## ZrOsP (space group P-62m), no spin
DFT-PBE results
density: 11.16 g/cm³
cohesive energy: 6.97 eV/atom
states at Fermi level: 0.70 per eV per atom

## RbAu (space group Pm-3m)
DFT (r2SCAN) results
density: 6.82 g/cm³
energy above competing phases: 24 meV/atom
cohesive energy: 2.39 eV/atom
experimental value: density 6.78 g/cm³ (CsCl type)

## La3ZrSb2As3 (space group P63/mcm)
DFT (r2SCAN) results
density: 6.78 g/cm³
energy above competing phases: 41 meV/atom
cohesive energy: 4.88 eV/atom
states at Fermi level: 0.31 per eV per atom

## magnesium indium selenide Mg2In2Se5 (space group Imm2)
r²SCAN+rVV10 results
density: 4.42 g/cm³
energy above competing phases: 45 meV/atom
cohesive energy: 3.48 eV/atom

## yttrium rhodium silicide YRhSi (space group Pnma)
DFT (r2SCAN) results
density: 6.77 g/cm³
energy above competing phases: -8 meV/atom
cohesive energy: 5.85 eV/atom
states at Fermi level: 0.42 per eV per atom

## sodium lithium antimonide NaLi2Sb (space group Fm-3m)
DFT-PBE results
density: 3.30 g/cm³
energy above competing phases: -8 meV/atom
cohesive energy: 2.33 eV/atom

## CeCoAl (space group Cmcm)
DFT-PBE results
density: 6.04 g/cm³
energy above competing phases: 151 meV/atom
cohesive energy: 4.64 eV/atom
states at Fermi level: 1.52 per eV per atom

## cesium lithium manganese chloride Cs2LiMn3Cl12 (space group C2/m)
r²SCAN+U+rVV10 results
density: 2.93 g/cm³
energy above competing phases: 95 meV/atom